First-principles data

BaU4O12 (Im-3m) by r2SCAN → magnetic moment 0.00 μ_B/atom
LuOs2Si2 (I4/mmm) by r2SCAN → magnetic moment 0.00 μ_B/atom
LiSbSi2O6 (C2/c) by r2SCAN → magnetic moment 0.00 μ_B/atom
Ba3H4I2 (P3m1) by r2SCAN+rVV10 → magnetic moment 0.00 μ_B/atom
K4HgAs2 (R-3m) by r2SCAN+rVV10 → magnetic moment 0.00 μ_B/atom
TaIBr2F6 (C2) by r2SCAN+D4 → magnetic moment 0.00 μ_B/atom
BiPo (P-3m1) by r2SCAN → magnetic moment 0.00 μ_B/atom
Mo3Pt (P2_1/m) by r2SCAN → magnetic moment 0.00 μ_B/atom
PrBiO3 (Pnma) by r2SCAN (remark: 4f moments left out) → magnetic moment 0.00 μ_B/atom
RbScF4 (P4/mmm) by r2SCAN → magnetic moment 0.00 μ_B/atom
BaScHO2 (P4/mmm) by r2SCAN+rVV10 → magnetic moment 0.00 μ_B/atom
LiMg3InAl (P4mm) by r2SCAN → magnetic moment 0.00 μ_B/atom
PbSnF6 (R-3) by PBEsol → magnetic moment 0.00 μ_B/atom
KHgSb (P4/nmm) by r2SCAN → magnetic moment 0.00 μ_B/atom
MgO (Pm-3m) by HSE06 → magnetic moment 0.00 μ_B/atom
NbMo2Ga (P4_2/mmc) by r2SCAN+rVV10 → magnetic moment 0.00 μ_B/atom
KLi(N3)2 (I222) by r2SCAN → magnetic moment 0.00 μ_B/atom
SrTiCl6 (R3) by r2SCAN+rVV10 → magnetic moment 0.00 μ_B/atom
NaLi2Br3 (Cc) by r2SCAN → magnetic moment 0.00 μ_B/atom
Zr2RhIrBi2 (P-4m2) by r2SCAN+rVV10 → magnetic moment 0.00 μ_B/atom
InAlSe2 (R3m) by r2SCAN+rVV10 → magnetic moment 0.00 μ_B/atom
hexagonal TaSi2 by r2SCAN+rVV10 → magnetic moment 0.00 μ_B/atom
CaGa2SbH2 (P1) by r2SCAN → magnetic moment 0.00 μ_B/atom
(PCl4)(TeCl5) (P4/n) by r2SCAN+D4 → magnetic moment 0.00 μ_B/atom